Simulation summary

## CaCdZnSb2 (P3m1)
PET-MAD-S 1.6 (machine-learned potential) results
lowest q = 0 optical phonon frequency ν_opt (minus sign if imaginary): 50.45 cm^-1

## AlGaS3 (Cm)
PET-MAD-S 1.6 (machine-learned potential) results
lowest q = 0 optical phonon frequency ν_opt (minus sign if imaginary): 73.70 cm^-1

## In2ScYN4 (C2/m)
PBE results
lowest q = 0 optical phonon frequency ν_opt (minus sign if imaginary): 110.6 cm^-1

## AlGa2NP2 (Cm)
PBE results
lowest q = 0 optical phonon frequency ν_opt (minus sign if imaginary): 111.4 cm^-1

## Ga2AsBi (P3m1)
LDA results
lowest q = 0 optical phonon frequency ν_opt (minus sign if imaginary): 31.43 cm^-1

## CuCoSi2 (Pmn21)
PET-OMat-S (machine-learned potential) results
remark: doubtful: it relaxed to a cell whose proportions differ from the given one's by over 8%
lowest q = 0 optical phonon frequency ν_opt (minus sign if imaginary): 132.1 cm^-1

## Al6WTi (C2/m)
EAM (force field) results
remark: doubtful: it relaxed to a cell whose proportions differ from the given one's by over 8%
lowest q = 0 optical phonon frequency ν_opt (minus sign if imaginary): 76.11 cm^-1

## ordered Ga0.2Al0.8P0.4Sb0.6 (R3m)
PBEsol results
lowest q = 0 optical phonon frequency ν_opt (minus sign if imaginary): 38.81 cm^-1

## Ti5C2N3 (C2/m)
PET-MAD-S 1.6 (machine-learned potential) results
lowest q = 0 optical phonon frequency ν_opt (minus sign if imaginary): 227.6 cm^-1

## HfMoP2 (Imm2)
PET-OMat-S (machine-learned potential) results
lowest q = 0 optical phonon frequency ν_opt (minus sign if imaginary): 133.4 cm^-1

## Ca5Ba (C2/m)
SevenNet-l3i5 (machine-learned potential) results
lowest q = 0 optical phonon frequency ν_opt (minus sign if imaginary): 59.99 cm^-1

## CoCuAl3 (P3m1)
MACE-MPA-0 (machine-learned potential) results
lowest q = 0 optical phonon frequency ν_opt (minus sign if imaginary): 164.7 cm^-1

## graphite (C) (P63/mmc)
LDA results
lowest q = 0 optical phonon frequency ν_opt (minus sign if imaginary): 45.08 cm^-1

## PbCdPt (P4/nmm)
PBE results
lowest q = 0 optical phonon frequency ν_opt (minus sign if imaginary): 54.52 cm^-1

## ordered RuGe0.5Si0.5 (P21)
PBEsol results
lowest q = 0 optical phonon frequency ν_opt (minus sign if imaginary): 136.1 cm^-1

## Ni2GeSi (Pmc21)
PET-OMat-S (machine-learned potential) results
lowest q = 0 optical phonon frequency ν_opt (minus sign if imaginary): 121.2 cm^-1